According to r2SCAN, Pb substituting for Al (Pb_Al) in Al7 B1 N8 in Cm, no. 8 (an ordered alloy, on the 4b site with 4 N neighbours at a mean 1.90 Å) has a dNN(Pb–N) at q = +1 of 2.07 Å, a Pb displacement from the ideal lattice site, charge state +1 of 0.04 Å, a dNN(Pb–N) at q = 0 of 2.15 Å, a Pb displacement from the ideal lattice site, charge state 0 of 0.13 Å, a dNN(Pb–N) at q = -1 of 2.19 Å and a Pb displacement from the ideal lattice site, charge state -1 of 0.13 Å.